Simulation summary

When the point defect Cd<sub>N</sub> in Ti<sub>2</sub>AlN (P6<sub>3</sub>/mmc) is calculated with RPBE on r²SCAN geometries (remark: not checked against measurements), the Cd impurity formation energy, referenced to bulk Cd and N<sub>2</sub> is 9.78 eV.

When the intermediate state in Mo-O bond cleavage by HCl(aq) in MoO<sub>3</sub> modeled as the cluster MoO<sub>2</sub>(OH)-OMoO<sub>2</sub>OH (3 further explicit waters, etchant at 1 mol/L, its parts already together, a path on which the metal first binds the new group; at this point: with the bond whole and a new group other than water on the metal) is calculated with ωB97M-V/SMD//B3LYP-D4, the Wiberg bond order between the central Mo and the leaving O is 0.62, the IAO net charge q(Mo) of the central atom is 1.77 e, the q<sub>IAO</sub>(leaving O) is -0.78 e and the Wiberg bond order of the new Mo–Cl bond is 0.61.

We ran DFT (r2SCAN) on an In atom (bonded to 5 O; 3.60 Å from the defect) at interstitial H (charge -1; as a hydroxyl; nearest metals Zn at 2.3 Å, Zn at 2.6 Å, In at 2.7 Å, In at 2.7 Å and In at 3.0 Å) in amorphous In-Zn oxide (In:Zn = 5:1) (remark: not checked against measurements; a learned potential made the glass; it may ionize in a larger cell; metals trap two of the electrons, and in HSE06 such forms are almost never as stable as charge +1; includes a lasting rearrangement of the glass; without the cell's charged background, about 0.2 eV higher per unit of positive charge; with the core hole its sign may differ) and found that its In 1s binding energy shift in the initial-state approximation, relative to the In mean in the pristine film is 0.08 eV and its In 1s binding energy shift without final-state effects, relative to the same atom in the absence of the defect is 0.27 eV.

We ran HSE06 ΔSCF on r²SCAN geometries on an O atom (of a hydroxyl; neighbours Zn at 2.01 Å (which has 3 O), In at 2.12 Å (5 O), In at 2.62 Å (7 O); H at 0.993 Å; 0.99 Å from the defect) at an O vacancy holding two H (charge +2; as one H on metal and a hydroxyl; the missing O was bonded to 1 In and 3 Zn; nearest metals Zn at 1.9 Å, Zn at 2.0 Å, In at 2.2 Å, Zn at 2.2 Å and Zn at 2.8 Å) in a-In-Zn-O (cation ratio In:Zn = 1:2) (remark: a learned potential made the glass; without the cell's charged background, about 0.2 eV higher per unit of positive charge) and found that its O 1s XPS binding energy shift vs. the mean over O atoms in the defect-free film is 1.36 eV.

When the band of the O-H stretch of hydrogen-bonded OH bonded to Si (one mode per cell) at the reacting site after the step O-HfBr3* + H2S → O-HfBr2(SH)* + HBr (earlier: HfBr4 binds at O-H and loses Br as HBr) on α-cristobalite SiO<sub>2</sub>(101) with a single-silanol density of 4.9 nm⁻² (A<sub>cell</sub> = 1.6 nm²) is calculated with HSE06-D3(BJ) (remark: such values missed their lab check in r2SCAN+rVV10; the product may have lower forms), the harmonic wavenumber is 3500 1/cm.

When the reaction W-O + NH3 → W-NH2 + H-O of one molecule with one W-O bond in WO<sub>3</sub> in non-crystalline form (typical W–O bond (1.69 Å) whose attacked W has 6 O neighbours and whose leaving O has 1 W neighbours) is calculated with r²SCAN+rVV10 (remark: this method missed its lab check on reaction energies; a learned potential made the glass; its cells are open ones, with large voids; the search is unsure in glasses with a metal; the attacked bond doesn't fully break), the reaction free energy ΔG (T = 25 °C, p = 1 bar for each gas) is 0.64 eV, the reaction free energy ΔG (T = 400 °C, p = 1 bar for each gas) is 1.25 eV and the reaction free energy ΔG (T = 900 °C, p = 1 bar for each gas) is 2.02 eV.

When aqueous [Zn(C2H4NO2)3]⁻ (distorted octahedral, singlet, ligand bound by 3 amine N and 3 carboxyl O; ligand, in any protonation state: glycinate) is calculated with ωB97M-V/SMD//B3LYP-D4 with no outer waters, the HOMO energy is -9.395 eV, the LUMO level (possibly a diffuse orbital) is 0.786 eV, the implicit-solvent free energy of solvation is -377.2 kJ/mol and the electric dipole moment μ (centre-of-mass origin) is 13.57 D.

When the Sc<sub>Ga</sub>-As<sub>N</sub> associate in wurtzite GaN (charge +2, spin 1, about Cs symmetry, nucleus: Sc with 4 N at 2.04 to 2.26 Å, 1 As at 2.52 Å and 3 Ga at 2.73 Å, part of the defect, 2.52 Å from the atom with the most spin) is calculated with hybrid DFT (HSE06) (remark: not checked against measurements), the eQV_zz/h at the ⁴⁵Sc nucleus is -17.8 MHz and the η<sub>EFG</sub> is 0.22.

When a Ga atom (bonded to 4 O; 3.70 Å from the defect) at an O vacancy (charge 0; the missing O was bonded to 3 Ga; nearest metals Ga at 1.4 Å, Ga at 1.9 Å, Ga at 2.3 Å, In at 3.4 Å and Ga at 3.7 Å) in amorphous In-Ga oxide (In:Ga = 1:1) is calculated with LAK on r²SCAN geometries (remark: such values missed their lab check; a learned potential made the glass), the ⁷¹Ga quadrupole coupling C_Q (eQV_zz/h) is 13.5 MHz.

We ran hybrid DFT (HSE06) on interstitial Ru in α-Al2O3 (R-3c) (charge -1, spin 1/2, about C1 symmetry) (remark: this charge is never the stable one) and found that its combined contribution of all aluminum atoms to the net spin magnetisation is 0.05 electrons, its combined contribution of all oxygen atoms to the net spin magnetisation is 0.23 electrons and its combined contribution of all ruthenium atoms to the net spin magnetisation is 0.72 electrons.

When the Mo/o-Hf<sub>0.5</sub>Zr<sub>0.5</sub>O<sub>2</sub>/Mo stack in short circuit ((001)-oriented Pca2_1 film, (110)-oriented metal) (8 cation planes thick, ordered alloy, bcc Mo strained to fit the film, single domain, polarization counted from cubic fluorite, with Sn in place of all the outermost cations at its top interface, polarized away from the top interface) is calculated with RPBE on r²SCAN+rVV10 geometries (remark: the same calculation in HSE06 missed its lab check; an interface reacted), the electron barrier height for polarization directed away from the interface is 2.18 eV, the electron Schottky barrier height with polarization pointing toward the interface is 1.33 eV, the Φ<sub>p</sub> (P pointing away from the interface) is 1.96 eV and the Schottky barrier for holes Φ<sub>Bp</sub> (P toward the contact) is 2.80 eV.

We ran hybrid DFT (HSE06) on the point defect Cr<sub>Bi</sub> in alpha-Bi<sub>2</sub>Te<sub>3</sub> (each chemical potential set to the energy per atom of the pure element) (remark: a hybrid suits this metal reservoir poorly; not checked against measurements) and found that its formation energy at the VBM for charge state -1 is 0.27 eV.